{"compound": "stibnite antimony trisulfide", "space_group": "Pnma, no. 62", "system": "nitrogen interstitial", "method": "r²SCAN+rVV10", "distance between N and its nearest neighbor S in the +5 charge state [angstrom]": 1.62, "distance between N and its nearest neighbor S in the +4 charge state [angstrom]": 1.65, "distance between N and its nearest neighbor S in the +3 charge state [angstrom]": 1.67, "distance between N and its nearest neighbor S in the 0 charge state [angstrom]": 1.66, "distance between N and its nearest neighbor S in the -1 charge state [angstrom]": 1.69, "distance between N and its nearest neighbor Sb in the -3 charge state [angstrom]": 2.05}